First-principles data

(001) Pt₄Ca₂Ge₃Si surface (P4̄m2), Ca termination above Pt
functional: r²SCAN
workfunction: 2.22 eV